According to MACE-MPA-0 (machine-learned potential), the (111) surface of Zr2Ir6B (Fm-3m) (13.9 Å film) has a specific surface energy of 2.4 J/m2.
At the DFT (LDA) level, the point defect Bi_Sn (site 2 of 2) in Sn3Mg (I4/mmm) (1 out of 24) (remark: doubtful: it includes the strain energy of another functional's geometry) shows a substitutional energy of 0.1 eV.
At the DFT-HSE06 level, SrCaMgP2 (Cmc21) shows a calculated direct band gap of 2.109 eV.
At the DFT-r2SCAN level, a neutral Ca-on-La antisite in CaLaY2Ru (P4/mmm) (30-atom cell) shows an average nearest-neighbor outward relaxation at the defect site of 0.262 angstrom and a maximum host-atom displacement of 0.262 angstrom.
According to r²SCAN+SOC, Ga3PdLa3Ge2(10-10) surface (P-62m) (12.5 Å thick layer) has a work function φ of 2.5 eV.
At the SOGGA11 level, Sc2NiIn (P4/mmm) shows a D(E) averaged from about 0.4 eV below to about 0.4 eV above EF of 0.672 states/eV per atom.
According to PBEsol+DMFT, the point defect Ta_Mg (site 2 of 2) in β-MoMgO4 (1 out of 4) has a largest long-lived d-shell local moment in the paramagnetic state of 0.787 μB and a max. instantaneous d moment of 1.637 μB.
At the r²SCAN+D3(BJ) level, Cu2As2ClF9 (P1) (close pair) (remark: not the ground state) shows a net spin magnetic moment per cell of 4 μB, a largest single-site spin moment (m_max) of 0.792 μB and a pair interaction energy (negative = attractive) of 0.002 eV.
According to HSEsol, the point defect Sr_Ba (8-fold site) in Sn2Zn2Ba3 (C2/m) (1 out of 12) has a D(E) averaged from about 0.4 eV below to about 0.4 eV above EF of 0.472 states/eV per atom.
According to HISS+SOC, a nanosheet of Pt4HfS4Se6 (Cm) (2 layers thick) has a calculated band-gap energy of 1.4 eV.
According to N12, the neutral point defect S_Se (site 3 of 4) in Zn3SSe2 (Cm) (36-site supercell, all Δμ = 0 relative to the elemental phases) (remark: doubtful: it includes the strain energy of another functional's geometry) has a formation energy of -0.1 eV.
At the r²SCAN+D3(BJ)-ATM level, TaVW4Mo2 (P-4m2) shows a D(E) averaged from about 0.4 eV below to about 0.4 eV above EF of 0.430 states/eV per atom.
According to DFT-PBEsol, FeMnS3(010) surface (P21/m) (8.1 Å thick layer) (remark: doubtful) has a net magnetic moment μ of 0.3 Bohr magnetons per atom.
According to MVS, Sn3MgO4 (C2/m) has a calculated band-gap energy of 1.2 eV.
According to B3LYP, P substituting for N in Ga7N3As4 (R3) (1 in 6) has a calculated largest energy gap near the Fermi level of 1.373 eV and a calculated HOMO-LUMO energy gap ΔEHL of 1.373 eV.
At the HSE12 level, ZnNb4Si(101) surface (P4/mcc) (3.9 Å thick layer) shows a work function φ of 4.1 eV.
At the DFT-r2SCAN level, Pb4MgS4Se(110) surface (C2/m) (11.6 Å thick layer) shows a calculated direct band gap of 1.671 eV.
According to r²SCAN+rVV10, the neutral point defect Nb_Rh in RhMn3Nb2 (P63/mmc) (36-site supercell, all Δμ = 0 relative to the elemental phases) has a formation energy of 1.7 eV.
At the optB88-vdW level, Ba2As(100) surface (I4/mmm) (7.4 Å thick layer) shows a D(E) averaged from about 0.2 eV below to about 0.2 eV above EF of 0.664 states/eV per atom.
At the DFT-PBEsol level, MnCo4In3 (C2/m) shows an average volume per atom of 14 Å³/atom.
According to DFT-r2SCAN, TiPo(11-20) surface (P63/mmc) (7.4 Å thick layer) has a D(E) averaged from about 0.4 eV below to about 0.4 eV above EF of 0.912 states/eV per atom.
According to SevenNet-0 (machine-learned potential), Al3In2P2As3 (Imm2) has an average volume per atom of 24 Å³/atom.
At the r²SCAN+SOC level, AuSbS2 (P-1) shows a reciprocal of the direction-averaged inverse hole effective mass of 0.498 m₀.
At the DFT-r2SCAN level, GaCoSc2(110) surface (Fm-3m) (4.5 Å thick layer) (remark: not the ground state) shows a work function φ of 3.4 eV.
At the DFT-PBEsol level, AlW4Ta5 (P4/mmm) shows an average volume per atom of 17 Å³/atom.
At the vdW-DF3-opt2 level, W3Se3S2Te (Cm) (remark: doubtful: it includes the strain energy of another functional's geometry) shows a formation energy referenced to the Cm phases of W3S5Te and W3Se5Te of 5.659 meV per atom.
At the vdW-DF3-opt1 level, Sc2CF2 (P-3m1) shows a ΔHf of -2.6 eV atom⁻¹.
According to DFT-r2SCAN, the point defect W_V in AlCuV (P4/nmm) (1 out of 8) has a substitutional energy of 0.3 eV.
At the DFT-r2SCAN level, Al5P4As(010) surface (Cm) (3.9 Å thick layer) shows an IP of 6.2 eV.
According to GAM, NiZrGe(100) surface (Pnma) (13.0 Å thick layer) has a work function φ of 4.3 eV.
According to DFT-r2SCAN, the point defect Ni_Si in Al4IrCaSi2 (P4/mmm) (1 out of 8) has a D(E) averaged from about 0.4 eV below to about 0.4 eV above EF of 0.270 states/eV per atom.
At the DFT-r2SCAN level, Sn2NiMg (Cmmm) shows a D(E) averaged from about 0.2 eV below to about 0.2 eV above EF of 0.309 states/eV per atom and a mean Fermi speed of 7.508 10⁵ m/s.